DFT results

Calculations on a 2D form of WSSe (+1.6% biaxial strain in its plane) with PBEsol (remark: doubtful) yield an electron affinity χ of 4.23 eV.

Calculations on a 2D form of SnMgO2 (on the lattice of SnCdO2) with PW91 (remark: doubtful) yield an electron affinity χ of 2.02 eV.

Calculations on a sheet of Mg2SnBr6 (+1.6% biaxial strain in its plane) with HSE03 yield an electron affinity χ of 3.25 eV.

With PBE+D3(BJ), we obtain for a 2D form of Sb2OTe2 an electron affinity χ of 3.73 eV.

With HSE06, we obtain for a sheet of ZnCl2 an electron affinity χ of 2.46 eV.

With PBEsol, we obtain for a 2D form of Sn2SbPCl2 (remark: doubtful) an electron affinity χ of 4.33 eV.

With LDA, we obtain for a 2D form of MoTe2 an electron affinity χ of 3.94 eV.

Calculations on a 2D form of Bi2Se3 with PBEsol yield an electron affinity χ of 4.51 eV.